Calculated properties

the aqueous cleavage of the Si-O bond of SiF2-O in the ring SiF2O(SiH2O) (a cluster model of strained SiO2) by water (helped by H3PO4), 3 further explicit waters, etchant at 1 mol/L, associative path | ωB97M-V/SMD//B3LYP-D4 (remark: this method missed its lab check; the change with temperature is unreliable; rough, as its top isn't a saddle) | Gibbs energy of activation at 80 °C taken as the largest increase from the reactants or any preceding minimum 39.4 kJ/mol | log₁₀(k_TST/s⁻¹) per bond (80 °C, [etchant] = 1 M) 7.0 | Gibbs energy of activation at 160 °C taken as the largest increase from the reactants or any preceding minimum 53.4 kJ/mol | log₁₀(k_TST/s⁻¹) per bond (160 °C, [etchant] = 1 M) 6.5
polar o-ZrO2 with 6.25% of the cations replaced by Al, placed by filling adjacent cation planes normal to its b axis in turn, and 1.56% of the O sites vacant for compensation, free of stress, Zr30Al2O63 per cell, coherent 180° polarization switching through the tetragonal (t) phase | r²SCAN+rVV10 | mean displacement of the anion sublattice relative to the cation sublattice 0.401 Å | effective charge of an anion over its travel -1.98 e
gaseous Rh(CO)(PH3), name: carbonyl(phosphine)rhodium | binary-encounter-Bethe (BEB) theory on G0W0 levels//ωB97X-D3(BJ) (remark: not checked against measurements) | Maxwellian electron-impact ionization rate coefficient at Te = 2 eV 1.2e-15 m³/s | Maxwellian electron-impact ionization rate coefficient at Te = 3 eV 6.6e-15 m³/s | Maxwellian electron-impact ionization rate coefficient at Te = 5 eV 3.1e-14 m³/s | Maxwellian electron-impact ionization rate coefficient at Te = 10 eV 1.3e-13 m³/s
aluminum nitride, Y-vacancy pair (Y(Al)–V(N)), charge 0, spin 1/2, about Cs symmetry, nucleus: Al with 4 N at 1.88 to 1.93 Å, 4.78 Å from the atom with the most spin | DD-PBE0 on HSE06 geometries (remark: the isotropic part lacks core polarization) | isotropic hyperfine parameter a for ²⁷Al 9.74 MHz | axial part b of the aluminum-27 hyperfine interaction (A∥ = A_iso + 2b) 1.05 MHz
Co substituting for Si at the Σ11 (113)[1-10] symmetric tilt grain boundary in fluorite NiSi2, substituting on the most compressed Si site, one solute atom per 0.72 nm² | r2SCAN (remark: not checked against measurements) | impurity segregation energy with respect to a substitutional lattice site in bulk NiSi2 (negative if bound) 0.32 eV
HZO in Pc, Mg-vacancy pair (Mg(Hf)–V(O)), O site, CN = 2 Hf + 1 Zr, ⟨d⟩ = 2.11 Å, M = 0 μB (q = +2) and 1 μB (q = +1) | HISS (remark: one charge is never the lowest (negative U); this method missed its lab check) | (+1/+2) CTL above the VBM 1.77 eV | (+1/+2) CTL below the CBM 4.72 eV
4H-silicon carbide in P6_3mc, B-Ga pair (B(C)–Ga(Si)), 4H, q = 0, sites: C (4 Si at 1.89 Å) and Si (4 C at 1.89–1.90 Å) | r2SCAN (remark: such values missed their lab check; the frozen core may make Si's shifts 10 to 20% too large) | silicon 2p initial-state chemical shift in binding energy, referenced to the perfect lattice and averaged over the 2 atoms in the lower-valued of 2 distinct sets lying 2.4 Å from the centre of the defect -0.47 eV | Si 2p BE(defective) − BE(pristine), initial state only, single atom, higher-valued of 2 kinds of site at 2.4 Å from the defect centre -0.41 eV | Si 2p binding-energy shift from the defect-free crystal in the initial-state approximation (average of 2 atoms 3.3 Å from the defect center) -0.12 eV | Si 2p binding-energy shift from the defect-free crystal in the initial-state approximation (average of 2 atoms 3.7 Å from the defect center) -0.06 eV | initial-state Si 2p core-level binding-energy shift relative to the perfect crystal (single atom 3.9 Å from the defect center, lower value of the 2 inequivalent sites at that distance) 0.03 eV | Si 2p BE(defective) − BE(pristine), initial state only, single atom, higher-valued of 2 kinds of site at 3.9 Å from the defect centre 0.09 eV
rhodium aluminide in Pm-3m, Ag-on-Rh substitution (Ag(Rh)) | r2SCAN | Bader charge on Ag -1.13 e | Ag site moment, m(Ag) 0 μB | defect relaxation volume 5.3 Å3 | d_min(Ag-Al) 2.64 Å | d_min(Ag-Rh) 2.98 Å
amorphous indium zinc oxide with an atomic In:Zn ratio of 1:2, O atom (neighbours Zn at 1.99 Å (which has 4 O), Zn at 2.01 Å (4 O), Zn at 2.05 Å (4 O), In at 2.17 Å (5 O); 2.59 Å from the defect) at an O vacancy (charge +2; the missing O was bonded to 1 In and 3 Zn; nearest metals Zn at 1.9 Å, Zn at 2.3 Å, In at 2.3 Å, Zn at 2.6 Å and Zn at 2.9 Å), 1 eV line broadening, absolute energy scale set by the measured peak of ZnO | r²SCAN with a full core hole (remark: not checked against measurements; a learned potential made the glass) | cross section at the 1st of 2 maxima in the O K-edge NEXAFS spectrum 1.16 Mb | peak absorption cross section at the oxygen K edge (2nd peak out of 2) 0.41 Mb
MgZn7Se8 in F-43m, Cu on Mg's site, an ordered alloy | HSE06 | closest copper–selenium distance, charge state 0 2.39 Å | Cu displacement from the ideal lattice site, charge state 0 0.03 Å | closest copper–selenium distance, charge state -1 2.41 Å | Cu displacement from the ideal lattice site, charge state -1 0.01 Å
inward diffusion of Cl at the Si/Ti-terminated C54-TiSi2(131) surface, axes a < b < c, 1.4 Cl atoms/nm², from its most stable site on the surface to that 2.15 to 4.3 Å deep | RPBE + harmonic transition-state theory on rescaled rev-vdW-DF2 geometries and vibrations (remark: not checked against measurements; rough, as the saddle is mainly a motion of other atoms; the saddle leads to a state with a displaced host atom) | log₁₀(k/s⁻¹) at 200 °C -59.8 | log₁₀(k/s⁻¹) at 300 °C -47.3 | log₁₀(k/s⁻¹) at 400 °C -38.6
dissociation of adsorbed Co(CO)4 into adsorbed Co(CO)3 and CO on Si-terminated CoSi2(111) with 8.1 preadsorbed Cl atoms per nm², slab area 1.12 × 10⁻¹⁴ cm² per cell | optB88-vdW//rev-vdW-DF2 (remark: the same calculation in rev-vdW-DF2 missed its lab check on clean surfaces' barriers; the surface itself rearranges) | energy barrier for the surface reaction from the adsorbed initial state 1.13 eV | TS energy vs. gas-phase reactant 0.64 eV
bare Pt(111) slab, C atom (in CH3; bonded to 3 H, and to Pt of the surface; one of 3 alike) of the adsorbed product of the step AlMe2* → AlMe* + Me* (earlier: AlMe3 monomer dissociates at its bond to Me), coverage 0.94 × 10¹⁴ cm⁻² | r²SCAN ΔSCF on r²SCAN+rVV10 geometries (remark: not checked against measurements; one Me had left the Al atom beforehand, which the equation doesn't show; the program warned about the relaxation's electronic state; the product may have lower forms) | vacuum-referenced C 1s BE shift (adsorbate-free substrate's work function added) from the vapor-phase AlMe3 value for C with bonds to 3 H and Al -0.80 eV | initial-state part of the C 1s shift (relative to C bonded to 3 H and Al in gaseous AlMe3, after adding the adsorbate-free surface's work function) 2.13 eV | final-state (screening) part of the C 1s shift (relative to C bonded to 3 H and Al in gaseous AlMe3, after adding the adsorbate-free surface's work function) -2.93 eV
germanium, Ga-vacancy pair (Ga(Ge)–V(Ge)), at the measured lattice, charge 0, spin 1/2, about Cs symmetry, nucleus: Ge with 4 Ge at 2.45 to 2.47 Å, 4.15 Å from the atom with the most spin | r²SCAN on HSE06 geometries (remark: sensitive to the k-mesh; rough, as it's sensitive to the k-mesh; the isotropic part lacks core polarization) | ⁷³Ge isotropic HF parameter a -14.5 MHz | ⁷³Ge axial hyperfine parameter b (defined by A∥ = a + 2b) -1.95 MHz
monoclinic hafnium oxide, C-Nb pair (C(O)–Nb(Hf)), minimum-energy configuration at every charge state | r2SCAN (remark: its two charges lie on unlike sites or axes; not checked against measurements) | (-1/+2) CTL above the VBM 1.87 eV | pressure coefficient of ε(+2/-1) − EV 6 meV/GPa | pressure coefficient of EC − ε(+2/-1) 0 meV/GPa
titanium dioxide in I4_1/amd, anatase, shearing (010) planes in the [100] direction, other stresses allowed to relax | HSE06 on r²SCAN geometries (remark: past the first instability in r2SCAN; on a coarse k-mesh that may miss the band edges) | band-gap energy at the highest point of the r2SCAN stress–strain curve 3.04 eV